Simulation summary

compound	symmetry	case	method	remark	result
polar orthorhombic (Pca21) HfO2 with Er on 6.25% of the cation sites and compensating vacancies on 1.56% of the O sites	-	(111) film at 0% biaxial strain, one quasi-random Hf30Er2O63 cell, uniform polarization reversal with the polar and spacer layers swapping roles	r2SCAN	the same calculation in r2SCAN+rVV10 missed its lab check; real films switch at far lower fields	intrinsic coercive field from the maximum slope of the switching path, forward 14.5 MV/cm; intrinsic coercive field from max. dE/dP along the path, backward switching 12.2 MV/cm
In-Ga-Zn oxide (amorphous, 10:1:1 metal atomic ratio)	-	Ga atom (with a share of the trapped electrons; neighbours O at 1.89, 1.89 and 1.94 Å; nearest metal In at 2.81 Å; 1.58 Å from the defect) at an O vacancy with one H 2.5 Å away (charge -1; as H on metal; the missing O was bonded to 3 In and 1 Ga; the metals nearest to the vacant site are Ga at 1.6 Å, In at 2.1 Å, In at 2.2 Å, In at 2.4 Å and In at 3.6 Å)	r2SCAN	a learned potential made the glass; the structure isn't a minimum in HSE06; metals trap two of the electrons, and in HSE06 such forms are almost never as stable as charge +1	defect-induced increase in the s-electron population of the atom's sphere 0.12
In-Ga-Zn oxide (amorphous, 3:2:1 metal atomic ratio)	-	O atom (bonded to 2 In and 1 Ga; 1.71 Å from the defect) at interstitial H (charge -1; as a hydroxyl; nearest metals In at 2.5 Å, In at 2.6 Å, Ga at 2.6 Å, In at 2.6 Å and In at 2.8 Å)	r2SCAN	such values missed their lab check; a learned potential made the glass; it may ionize in a larger cell; metals trap two of the electrons, and in HSE06 such forms are almost never as stable as charge +1	¹⁷O quadrupolar coupling constant C_Q 4.75 MHz; asymmetry ηQ of the quadrupole coupling tensor 0.11
α-cristobalite SiO2(101) at 4.9 NH2/nm²	-	etch step (*O)3Si(NH2) + HF(g) + HF(g) → (*O)2SiF(NH2) + *OH + HF(g) (HF breaking the Si-O back bond, with a second HF as the proton's relay), 1.63 nm² supercell	transition-state theory on HSE06-D3(BJ)//r2SCAN+rVV10	r2SCAN+rVV10 missed its lab check on barriers; a higher saddle may lie on the way; the products lie above the transition state; the surface is metastable, as it has a lower form	log₁₀[k(25 °C)/s⁻¹] for reaction from the adsorbed complex -15.1; log₁₀[k(250 °C)/s⁻¹] for reaction from the adsorbed complex -3.4; log₁₀[k(600 °C)/s⁻¹] for reaction from the adsorbed complex 2.8
SiH3CH3* dissociation to SiH2CH3* and H* on the Ni/Si-terminated NiSi(111) surface at a preadsorbed PF3 coverage of 2.6 nm⁻²	-	1.16 nm² surface supercell	rev-vdW-DF2	this method missed its lab check on clean surfaces' barriers; the layer rearranges into a higher form than its reference, and a lower one may exist	reverse activation barrier from the separately adsorbed products 1.56 eV
anatase TiO2 with 2 Dy for Ti and 1 O vacancy in 8 formula units	-	lowest arrangement found, stress-free, space group P1, the ideal anatase cell's axes a ≤ b	LDA	the same calculation in r2SCAN+rVV10 missed its lab check; the anatase cell is probably only metastable; the anatase cell may be better seen as another phase, as it has trigonal-prismatic sites; the anatase cell is partly reconstructed	soft TO mode frequency for E ∥ c 366 cm⁻¹; soft-mode fraction of the ionic dielectric constant along c 0.08
disilicon dinitride oxide (Si2N2O)	Cmc21	vanadium dopant on a silicon site, charge -2, spin 3/2, about C1 symmetry, nucleus: Si with 1 O at 1.64 Å and 3 N at 1.65 to 1.75 Å, 3.06 Å from the atom with the most spin	PBEsol on HSE06 geometries	-	Voronoi spin population of the atom 0.012 electrons
reaction cyclo[C(CH3)CH2CH2CHCH]* → MeCpH* + H* on Si-terminated HfSi(210) (axes b < c < a)	-	MeCpH: 1-methylcyclopentadiene	RPBE//rev-vdW-DF2	-	ETS − EIS, with the adsorbed reactant as initial state 0.69 eV
gaseous C12H24B2O4 (SMILES CC1(C)OB(B2OC(C)(C)C(C)(C)O2)OC1(C)C)	-	of the crystal in space group P21/c, Z = 2 (primitive cell), ordered model of a disordered structure	rev-vdW-DF2	-	dipole moment 0.00 D; mean B-O bond length 1.381 Å; mean B-B bond length 1.700 Å
*AlClI → *AlI + *Cl on Ni2Al3(10-11) (Al-terminated)	-	-	r2SCAN+rVV10//rev-vdW-DF2	the same calculation in rev-vdW-DF2 missed its lab check	ETS − EIS, with the adsorbed reactant as initial state 0.18 eV
interstitial H in amorphous In-Ga-Sn-Zn oxide (In:Ga:Sn:Zn = 2:1:1:2)	-	145-atom sample no. 5, Fermi level at the conduction band minimum, against ½H2	r2SCAN	a learned potential made the glass; not checked against measurements	formation energy of the most favorable site in the +1 charge state -1.38 eV; formation energy of the charge -1 defect at its most stable site, with only hydrides counted in the -1 state 1.04 eV; formation energy E_f at the most favorable site for OH with two neighboring trapped electrons at charge -1 0.09 eV
monoclinic ZrO2	P21/c	Au on Zr's site, net spin 1 μB at charge +2 and 0 μB at charge +1, in a metastable form at charge +1	r2SCAN	one charge would lose its carrier to a band; the host itself traps this carrier about as well; this method missed its lab check	(+/2+) level relative to the valence band maximum -0.23 eV; (+/2+) level's depth below the conduction band minimum 4.39 eV
ordered InAs0.25P0.75	P-43m	nickel interstitial, ordered alloy	G0W0@r2SCAN + r2SCAN+rVV10 relaxation energies	a lower state may be missing; less sure for a partly filled d or f shell; not converged with the cell's size; not checked against measurements	(0/+) level relative to the valence band maximum 0.71 eV
the gas-phase ligand exchange GeH4 + TiCl4 → GeH3Cl + TiHCl3	-	-	transition-state theory with Eckart tunneling on ωB97M-V//ωB97X-D3(BJ)	not checked against measurements	log₁₀ of the rate coefficient in cm³ molecule⁻¹ s⁻¹ at 100 °C in the high-pressure limit -33.0; log₁₀ of the rate coefficient in cm³ molecule⁻¹ s⁻¹ at 200 °C in the high-pressure limit -28.7; log₁₀ of the rate coefficient in cm³ molecule⁻¹ s⁻¹ at 300 °C in the high-pressure limit -25.9; log₁₀ of the rate coefficient in cm³ molecule⁻¹ s⁻¹ at 400 °C in the high-pressure limit -23.9
bare (0001) surface of β-Si3N4 in a reconstructed form	-	one impact of a neutral 50 eV Ar atom, normal incidence (polar angle 0°), impact parameter 0.1 Å to the highest atom (N), 0.10 Å to top N and 1.47 Å to Si 0.6 Å below the top, slab temperature 0 K, depths below the host's topmost atom, negative above	r2SCAN molecular dynamics	one trajectory, not a mean	ΔE_pot at 0.8 fs 0.00 eV; ΔE_pot at 5 fs 0.22 eV; ΔE_pot at 9.2 fs 2.09 eV; ΔE_pot at 13.5 fs 9.55 eV; ΔE_pot at 19.1 fs 17.64 eV; ΔE_pot at 27.4 fs 16.03 eV
[Zr(C10H14N2O8)(H2O)2]²⁺ in aqueous solution	-	dodecahedral, singlet, ligand bound by 2 amine N and 4 carboxyl O, protonated at carboxyl O ×2; ligand, in any protonation state: ethylenediaminetetraacetate	ωB97M-V/SMD//B3LYP-D4 with no outer waters	-	WBI_min(Zr–O_carboxyl) 0.37; highest Zr–O(carboxyl) Wiberg bond order 0.63; WBO_min(Zr–N_amine, ligand) 0.34; greatest Zr–amino N bond order (Wiberg) to the ligand 0.35; lowest Zr–OH2 Wiberg bond index 0.34; max. WBI(Zr–OH2) 0.38
reaction Al(CH3)3* → Al(CH3)2* + CH3* on Ru(10-15) precovered with 2.4 Me-amd per nm²	-	1.69 nm² cell, Me-amd: N,N'-dimethylacetamidinate	harmonic transition-state theory on rev-vdW-DF2	this method missed its lab check on clean surfaces' barriers; the barrier may be far too high, as the path may not begin at the reactant's lowest pose; any barrier to entering the layer is left out; may be too fast, as any rise to the separated fragments isn't counted	decadic logarithm of the reactive sticking coefficient at 300 °C in the absence of blocking by the layer 0.0
alpha-alumina	R-3c	carbon–silicon defect pair (C_Al–Si_Al), charge state +1, C3 symmetry	HSE06 at r2SCAN's lattice	-	average C–O bond length over 3 bonds to the defect C 1.389 Å; average Si–O bond length over 3 bonds to the defect Si 1.760 Å
clean wurtzite ZnO(10-10)	-	surface O atom (bonded to H and 3 Zn; level with the adsorbate-free surface's top heavy atom) beside reacted H2S (split into SH (on Zn) and H (on O)), at a coverage of 0.75/nm²	PBEsol ΔSCF on r2SCAN+rVV10 geometries	its lab check passed, but had no case like this; other products may be lower	O 1s core-level binding energy (CLBE, from the surface's pre-adsorption vacuum level, aligned to one measured peak) 537.60 eV; O 1s relative binding energy (substrate line set to zero) 1.98 eV
monoclinic hafnium oxide	P21/c	calcium–nitrogen defect pair (Ca_Hf–N_O), defect charge +1, spin quantum number 1, O lattice site coordinated to 3 Hf, ⟨d⟩ = 2.08 Å, point symmetry approx. C1	PBEsol on HSE06 geometries	such values missed their lab check; not corrected for spin contamination	electron spin dipole-dipole part of the fine-structure parameter D 30029 MHz; unsigned ZFS E value (electron spin dipolar term only) 158 MHz
ligand-exchange pathway from ReF6 + BH3 to ReHF5 + BH2F in the gas phase	-	-	PBE0-D3(BJ)//ωB97X-D3(BJ)	not checked against measurements; strong spin-orbit coupling is left out	enthalpy of TS 2 of 2 at 298 K relative to the separated reactants, doublet surface -39.7 kJ/mol
hydrogen-passivated Ge(100)-2×1 surface with one hydrogen atom on each dimer atom	-	etch step (*Ge)2(*GeH)Ge• + Br2(g) → (*Ge)2(*GeH)GeBr + Br(g) (the dangling bond taking Br from Br2), 1.28 nm² supercell	HSE06-D3(BJ)//r2SCAN+rVV10	its k-points omit Γ, so the gap may be too wide	theoretical band gap of the thin slab before the reaction step, including surface states 1.09 eV; E_HOMO − E_vac of the slab before reaction -5.11 eV; E_LUMO (slab, before reaction, vs. vacuum) -4.02 eV
the reaction HI* → H* + I* on Mo(110) precovered with 2.3 acac per nm²	-	1.75 nm² cell, acac: acetylacetonate	r2SCAN+rVV10//rev-vdW-DF2	the same calculation in rev-vdW-DF2 missed its lab check on clean surfaces' barriers; the layer has a lower arrangement that the search missed; any barrier to entering the layer is left out; the saddle is mainly another motion than the bond's breaking	transition-state energy referenced to the vapour-phase reactant -0.17 eV
hydrolysis of the Si–N bond in the silicon nitride cluster model Si(NH2)3-NH2 by water in aqueous solution	-	no additional explicit waters, 1 M etchant, associative pathway	ωB97M-V/SMD//B3LYP-D4	this method missed its lab check; the change with temperature is unreliable; ωB97M-V's Si-N barriers are far below those from measured etch rates	ΔG‡(80 °C, largest rise from reactants or any earlier minimum) 102.1 kJ/mol; base-10 logarithm of the per-bond Eyring rate (s⁻¹) in neat water at 80 °C -2.2; ΔG‡(160 °C, largest rise from reactants or any earlier minimum) 109.0 kJ/mol; base-10 logarithm of the per-bond Eyring rate (s⁻¹) in neat water at 160 °C -0.2